{"formula": "CF2 adsorbed on Co(0001), with a full layer of H in fcc hollows", "case": "coverage 1.19 per nm², intact", "xc": "r2SCAN+rVV10", "remark": "at best metastable, as a reacted form is lower in r2SCAN+rVV10", "surface distortion energy [eV]": 1.08, "E_def(adsorbate) [eV]": 0.10, "E_int between the deformed adsorbate and surface [eV]": -2.58, "change in nonlocal dispersion energy on adsorption [eV]": -0.25, "ZPE change on adsorption [eV]": 0.07, "highest normal-mode wavenumber of the adsorbate in the harmonic approximation [cm-1]": 1052}
{"formula": "O vacancy with added F near the amorphous Al2O3/amorphous SiO2 interface", "case": "5.2 Å from interface 1 on the amorphous Al2O3 side", "xc": "TASK", "remark": "one site in one model; a metastable level in HSE06; the same calculation in HSE06 missed its lab check", "ε(0/-1) − E_VBM, a-Al2O3 [eV]": 4.21}
{"formula": "α-quartz SiO2(0001) with 9.7 geminal silanols per nm²", "case": "etch step (*O)2Si(OH)2 + HF(g) + MeOH(g) → (*O)2SiF(OH) + CH3OH(g) + H2O(g) (HF replacing OH, with MeOH as the proton's relay), 1.44 nm² cell", "xc": "HSE06-D3(BJ)//r2SCAN+rVV10", "remark": "r2SCAN+rVV10 missed its lab check on barriers", "activation energy from the adsorbed state [eV]": 0.80, "energy of the TS referenced to the separated reactants [eV]": -0.30, "reverse activation energy from the adsorbed products [eV]": 0.69, "overall activation barrier including product desorption (maximum energy increase from any state to a subsequent one) [eV]": 1.13}
{"formula": "gaseous RhCp(CO)(NMe3)", "case": "name: carbonyl(cyclopentadienyl)(trimethylamine)rhodium", "xc": "G0W0@ωB97X-D3(BJ)//ωB97X-D3(BJ)", "remark": "not checked against measurements", "binding energy of the occupied level numbered 25 from the HOMO, degenerate sets counted once [eV]": 23.5, "binding energy of the occupied level numbered 26 from the HOMO, degenerate sets counted once [eV]": 26.5, "binding energy of the occupied level numbered 27 from the HOMO, degenerate sets counted once [eV]": 29.4, "binding energy of the occupied level numbered 28 from the HOMO, degenerate sets counted once [eV]": 33.0}
{"formula": "beta-Ga2O3", "sg": "#12", "case": "rhodium incorporated on the gallium sublattice, octahedral Ga site, neutral charge state", "xc": "r2SCAN meta-GGA", "on-site spring constant k_min of rhodium in the most compliant direction [eV/Å²]": 30.6, "Rh self-force constant in the principal direction of intermediate stiffness [eV/Å²]": 36.8, "on-site IFC of Rh (stiffest axis) [eV/Å²]": 37.9}
{"formula": "antipolar orthorhombic (Pbca) HfO2 doped with 12.5 cat.% La, charge-compensated by oxygen vacancies on 3.12% of the O sites", "case": "epitaxially strained to the (111) plane of the polar phase at 0% biaxial strain, in its own lowest-energy orientation, single Hf28La4O62 SQS", "xc": "r2SCAN meta-GGA", "remark": "not checked against measurements", "energy difference from the polar Pca2_1 film, E − E_film(Pca2_1) [meV per formula unit]": -0.7}
{"formula": "Zn-Mo co-doped h-BN-like AlN (25% Zn, 8.33% Mo of cation sites), constrained to be planar", "case": "stress-free, Al32Zn12Mo4N48 SQS supercell, one configuration", "xc": "DFT-LDA", "remark": "not checked against measurements; an electronic state is unsure", "lattice constant a [angstrom]": 3.314, "cell length c [angstrom]": 4.271}
{"formula": "amorphous Ga-Zn oxide (Ga:Zn = 1:1)", "case": "Ga atom (bonded to 4 O; 3.37 Å from the defect) at interstitial H (charge -1; as H on metal; nearest metals Zn at 1.7 Å, Zn at 1.7 Å, Zn at 3.2 Å, Ga at 3.3 Å and Ga at 3.3 Å)", "xc": "r2SCAN meta-GGA", "remark": "such values missed their lab check; a learned potential made the glass; usually not the lowest form at this charge", "gallium-71 quadrupolar coupling C_Q [MHz]": 16.9, "electric-field-gradient (EFG) asymmetry η": 0.43}
{"formula": "intermediate in the aqueous cleavage of the Ge-Ge bond of GeH3-GeH3 (a cluster model of germanium) by water (helped by H3PO4)", "case": "3 further explicit waters, etchant at 1 mol/L, direct path with no adduct; at this point: with the bond broken and a new group on the center", "xc": "B3LYP-D4/C-PCM", "Ge(central)–Ge(leaving) bond length [angstrom]": 5.181, "Ge–O distance to the incoming group [angstrom]": 1.855, "angle subtended at the central atom by the added group and the leaving group [deg]": 25}
{"formula": "AlOs", "sg": "#221", "case": "He trapped at a vacancy of Al", "xc": "PBEsol on rescaled r2SCAN geometries", "remark": "not checked against measurements; the lone vacancy reconstructs, with one Os atom moved from its own site to a site of Al", "log10 of the vacancy concentration per host atom required to trap 50% of the He at 100 °C": -43.7, "log10 of the vacancy concentration per host atom required to trap 50% of the He at 400 °C": -24.2, "log10 of the vacancy concentration per host atom required to trap 50% of the He at 800 °C": -15.1}
{"formula": "m-ZrO2", "case": "palladium incorporated on the zirconium sublattice, total magnetic moment 0 μB for q = -2 and 1 μB for q = -3", "xc": "r2SCAN meta-GGA", "remark": "such energies were too low in their lab check", "Franck-Condon photoionization energy for electron release from charge -3 [eV]": 1.78}
{"formula": "amorphous ternary oxide containing gallium and zinc in a mole ratio of 5 to 1", "case": "O atom (neighbours Ga at 1.84 Å (which has 4 O), Ga at 1.85 Å (4 O), Ga at 1.92 Å (5 O); 2.44 Å from the defect) at interstitial H (charge 0; as unbonded H; nearest metals Zn at 2.4 Å, Ga at 2.6 Å, Ga at 2.7 Å, Ga at 2.7 Å and Ga at 2.8 Å)", "xc": "r2SCAN meta-GGA", "remark": "a learned potential made the glass; this form is never the stable one in HSE06", "s-like net spin within the atom's PAW radius [electrons]": 0.004, "p-electron spin moment of the atom within its PAW sphere [electrons]": 0.029}
{"formula": "amorphous oxide with a metal composition of In:Ga:Zn = 4:1:1", "case": "In atom (bonded to 4 O at 2.03 to 2.13 Å), no defects, quench #7", "xc": "r2SCAN with semicore states", "remark": "such values missed their lab check, which had only other elements; a learned potential made the glass", "indium-115 quadrupolar coupling C_Q [MHz]": -262}
{"formula": "amorphous ZrO2 on amorphous Al2O3", "case": "O atom (bonded to 2 Zr at 1.94 to 1.96 Å with an angle of 164°; 2.5 Å from the defect's centre; 3.3 Å into the amorphous ZrO2 from the interface) at an O vacancy (charge +1; spin moment 1 μB; 5.7 Å into the amorphous ZrO2 from the interface) in a stack", "xc": "r2SCAN ΔSCF on HSE06 geometries", "remark": "atoms' shifts narrowly missed their lab check; one small model of the interface; the mean of any spin-split line", "ΔBE(O 1s) vs. the interior mean of defect-free amorphous ZrO2 [eV]": 0.07}
{"formula": "C on Se's site beside C on Se's site in the same plane in free-standing monolayer 2H-WSe2", "xc": "rev-vdW-DF2", "remark": "not checked against measurements", "pair binding energy for neutral defects (positive = bound) [eV]": 0.03}
{"formula": "TiZrPb2O6", "sg": "#160", "case": "molybdenum incorporated on the lead sublattice, substitutional site 3a, coordination number 9 with O ligands, mean bond length at the site 2.77 Å", "xc": "DD-RSH-CAM", "remark": "this charge state isn't settled", "nearest-neighbour Mo–O distance, charge state -3 [angstrom]": 2.11, "Mo dopant offset from the lattice site at q = -3 [angstrom]": 1.35}
{"formula": "SiO2 film on the Si(001) substrate", "case": "O atom (bonded to 1 Si at 1.59 Å and 1 Sb at 1.92 Å with an angle of 170°; bonded to the added Sb; 3.8 Å into the amorphous SiO2 from the interface) at a Si dangling bond (backed by three O) with Sb in place of the Si (charge 0; 3.0 Å into the amorphous SiO2 from the interface) in a stack", "xc": "r2SCAN ΔSCF on HSE06 geometries", "remark": "atoms' shifts narrowly missed their lab check; one small model of the interface", "O 1s binding energy shift with respect to the same atom without the defect [eV]": -0.93}
{"formula": "clean (-111)-oriented monoclinic HfO2 surface", "case": "surface Hf atom (bonded to 6 O, and to Cl of the adsorbate; 1.3 Å below the adsorbate-free surface's top heavy atom; one of 3 alike) beside the adsorbed product of the step SiCl4 → SiCl3* + Cl*, surface coverage 0.76 nm⁻²", "xc": "HSE06 ΔSCF on r2SCAN+rVV10 geometries", "remark": "its lab check passed, but had no case like this; its calibration, in a metal, may not carry over; the product may have lower forms; less sure for a transition metal in a compound", "Hf 4f7/2 binding energy (referenced to the vacuum level of the adsorbate-free surface, calibrated to one measured line) [eV]": 21.63}
{"formula": "Si–Si backbond rupture by OH⁻ in an aqueous medium at a Si(111) site modeled as a SiH-Si corner of a Si10 cage with H termination", "case": "3 extra explicit H2O, [etchant] = 1 M, associative pathway", "xc": "PBE0-D3(BJ)/SMD//B3LYP-D4", "remark": "this method missed its lab check; the change with temperature is unreliable", "log10 k (Eyring, per bond, k in s⁻¹, 80 °C, 1 M etchant)": 2.4}
{"formula": "4H-SiC", "sg": "#186", "case": "complex formed by aluminum incorporated on the silicon sublattice and the carbon self-interstitial, minimum-energy configuration at every charge state", "xc": "DD-r2SCAN", "remark": "not checked against measurements", "trap level Et − Ev (−/0) [eV]": 2.18, "pressure coefficient of the energy separation from the VBM up to the (0/-1) level [meV/GPa]": 2, "∂(E_CBM − ε(0/-1))/∂P [meV/GPa]": 1}
{"formula": "the reaction CH3CHCHN(CH3)CH3* → N(CH3)2* + CH3CHCH* on Ni/Si-terminated NiSi(010) (axes b < a < c)", "xc": "harmonic transition-state theory on r2SCAN+rVV10//rev-vdW-DF2", "remark": "the same calculation in rev-vdW-DF2 missed its lab check on barriers", "log10(kf/s⁻¹) at 200 °C": 6.9, "log10(kf/s⁻¹) at 300 °C": 8.2, "log10(kf/s⁻¹) at 400 °C": 9.1, "log10 of the backward rate constant in site⁻¹ s⁻¹ at 300 °C and unit coverages": 0.8, "log10 of the reactive sticking probability at 300 °C": 0.0}
{"formula": "F adlayer on the Al-terminated NiAl(100) surface", "case": "1.0 nm² surface supercell", "xc": "r2SCAN+rVV10//rev-vdW-DF2", "remark": "not checked against measurements; may be far too high, as forms that rebuild the surface were set aside", "ΔEf per adsorbate at 20.1 nm^-2 vs. F2(g), mean [eV]": -4.62}
{"formula": "Al3Li", "sg": "Pm-3m", "case": "interstitial C next to a vacancy of Li", "xc": "r2SCAN + defect scattering theory", "remark": "not checked against measurements; probably only metastable against splitting into two defects", "Δρ0/c in the dilute limit [μΩ cm per at.%]": 10.9}
{"formula": "N adlayer on the Al-terminated Ni2Al3(10-11) surface", "case": "1.21 nm² surface supercell", "xc": "optB88-vdW//rev-vdW-DF2", "remark": "not checked against measurements; lies above a mixture of thinner and denser layers in rev-vdW-DF2", "ΔEf per adsorbate at 6.6 nm^-2 vs. N2(g), mean [eV]": -1.72, "ΔEf per adsorbate at 8.3 nm^-2 vs. N2(g), mean [eV]": -1.60}